| compound | space group | method | volume per atom [A^3/atom] |
|---|---|---|---|
| O6RuV2 | P2_1/c | r²SCAN+U | 9.9 |
| AlO6Sc3 | R-3 | r²SCAN | 11.0 |